First-principles data

We ran r²SCAN on monoclinic Al2GaP3 [Cc, #9] (uniaxial strain ∥ [100]: +1%) and found that its hole mass (harmonic mean over directions) is 0.332 m_e, its energy relative to the unstrained cell is 0.880 meV/atom and its uniaxial stress, positive in tension is 1.412 GPa.
When triclinic C28H12F4N4O2S2 [P-1, #2] (under an applied pressure of 2 GPa) is calculated with r2SCAN+D3(BJ)-ATM (remark: doubtful), the hole mass (harmonic mean over directions) is 1.117 m_e.
We ran MS0 on orthorhombic TiSr4GeO8 [Cmmm, #65] (remark: doubtful) and found that its hole mass (harmonic mean over directions) is 1.470 m_e.
We ran rSCAN on tetragonal HfCa2O4 [I4/mmm, #139] and found that its hole mass (harmonic mean over directions) is 1.403 m_e.